At the r²SCAN with semicore states level, an O atom (bonded to 4 In at 2.14 to 2.34 Å) in non-crystalline In-Zn oxide of metal composition In:Zn = 2:1 (defect-free, melt-quenched sample 5) (remark: such values missed their lab check; a learned potential made the glass) shows a ¹⁷O quadrupole coupling C_Q (eQV_zz/h) of 2.50 MHz. At the PBEsol ΔSCF on r²SCAN+rVV10 geometries level, a Cl atom (in Cl4W; bonded to W, and to Co of the surface; one of 3 alike) of the adsorbed product of the step WCl5 → WCl4* + Cl* on adsorbate-free Co(0001) (1.19 nm⁻² coverage) (remark: not checked against measurements; the program warned about the relaxation's electronic state; the product may have lower forms) shows a ΔBE(Cl 2p3/2) vs. Cl bonded to H in HCl(g) (adsorbate-free surface work function Φ added) of -3.53 eV. At the r²SCAN+rVV10//rev-vdW-DF2 level, the AlI3* + CuCl* → AlClI3* + Cu* step on the (101) facet of θ-phase CuAl2 with Al/Cu termination (remark: the same calculation in rev-vdW-DF2 missed its lab check; the path's real top is probably higher; only an estimate, as no saddle converged; further bonds break past the saddle; the top lies below the separated reactants or products) shows a barrier height from the separately adsorbed reactants of 0.60 eV. According to harmonic transition-state theory on optB88-vdW//rev-vdW-DF2, the reaction Al(N(CH3)2)3* → Al(N(CH3)2)2* + N(CH3)2* on Al-terminated D023-ZrAl3(110) (remark: the same calculation in rev-vdW-DF2 missed its lab check on barriers) has a log10(k_f/s⁻¹) at 200 °C of 5.9, a log10(k_f/s⁻¹) at 300 °C of 7.0, a log10(k_f/s⁻¹) at 400 °C of 7.8, a log10(k_rev/s⁻¹) at 300 °C, per site at unit coverages of 1.1 and a common logarithm of the reaction probability per molecule striking the surface from the gas at 300 °C of 0.0. At the r2SCAN level, an O atom (bonded to 2 Ga and 1 Zn; 3.94 Å from the defect) at an O vacancy (charge +2; the missing O was bonded to 3 Ga; nearest metals Ga at 2.0 Å, Ga at 2.5 Å, Ga at 3.1 Å, Ga at 3.5 Å and Ga at 3.5 Å) in non-crystalline Ga-Zn oxide of metal composition Ga:Zn = 2:1 (remark: such values missed their lab check; a learned potential made the glass) shows a ¹⁷O quadrupole coupling C_Q (eQV_zz/h) of 5.13 MHz and a quadrupolar asymmetry parameter η_Q of 0.47. According to rev-vdW-DF2, the band of the antisymmetric C-H stretch of CH3 bonded to N (one mode per cell) at the reacting site after the step Ge-H* + Hf(NEtMe)4 → Ge-NEtMe* + HfH(NEtMe)3 on Ge(100)-(2×1), with one H on each dimer atom (1.3 nm² cell) (remark: the product may have lower forms) has a harmonic normal-mode frequency of 2996 cm-1. According to LAK on r²SCAN geometries, an H atom (neighbours In at 1.88 Å (which has 5 O), In at 1.94 Å (4 O); nearest O at 2.53 and 2.71 Å) at an O vacancy holding two H (charge +2; as one H on metal and a hydroxyl; the missing O was bonded to 2 In and 1 Ga; nearest metals In at 2.0 Å, In at 2.1 Å, Ga at 2.8 Å, Ga at 3.0 Å and Ga at 3.4 Å) in amorphous InGaZnO_x (In/Ga/Zn molar ratio 3/2/1) (remark: such values missed their lab check, which had only other elements; a learned potential made the glass) has a ²H quadrupolar coupling constant (C_Q) of 0.062 MHz and a quadrupolar asymmetry parameter η_Q of 0.23. At the r²SCAN+rVV10 level, the Nb_n cluster (n = 3) on silylated α-cristobalite SiO2(101) (OSiMe3 coverage 2.4 nm⁻², OH coverage 2.4 nm⁻²) (lowest-energy flat-lying configuration) (remark: may include a change of the surface itself; an atom lies within the surface) shows a closest Nb···Nb contact within the cluster of 2.40 Å, a d_min(H_surf) of 2.03 Å, a Q_Bader of the cluster of 1.25 e, a total Hirshfeld spin moment of the cluster of 0.8 μB and a cluster–support adhesion energy, E_adh (gas-phase cluster fixed in the adsorbed geometry as reference, positive for binding) of 2.24 eV. At the RPBE on r²SCAN geometries level, Co on the Al site in Ni2Al3 [P-3m1, No. 164] (most stable of the symmetry-inequivalent sites) (remark: not checked against measurements) shows a dissolution energy of Co with elemental bulk Co and Al as reference states of 1.90 eV. At the ωB97M-V/SMD//B3LYP-D4 with no outer waters level, the aqueous conversion of [Sn(C2H6O7P2)(OH)(H2O)]⁻ (distorted seesaw, singlet, ligand bound by 2 phosphoryl O, protonated at alcohol O and phosphoryl O ×2) to [Sn(C2H6O7P2)(OH)]⁻ (trigonal pyramidal, singlet, ligand bound by 2 phosphoryl O, protonated at alcohol O and phosphoryl O ×2) (balanced by liquid water; ligand, in any protonation state: 1-hydroxyethane-1,1-diphosphonate) (remark: not checked against measurements) shows a ΔG°(25 °C) of -5.5 kJ/mol. According to r2SCAN, an ordered alloy with Pd on 1 of 16 Ru sites in Ru [P63/mmc] (neutral Ru15Pd cell of symmetry P-6m2, in tension along [0001], other stresses relaxed) (remark: run without spin, though a magnetic state lies lower at the highest stress) has a lateral strain ε_lat parallel to [2-1-10] at 12.5% axial extension of -2.3 %, a lateral strain ε_lat parallel to [2-1-10] at 15% axial extension of -2.8 % and a lateral strain ε_lat parallel to [2-1-10] at 17.5% axial extension of -3.2 %. According to HSE06, a complex of a missing Hf atom and H at an interstitial site in monoclinic hafnium(IV) oxide [P21/c, No. 14] (spin-polarized, total moment 1 μB at charge state 0 and 0 μB at charge state -1) (remark: the host also self-traps holes; such barriers missed their lab check, and real ones can be far lower) has a ΔE_b for h⁺ capture (Marcus), initial charge state -1 of 0.01 eV.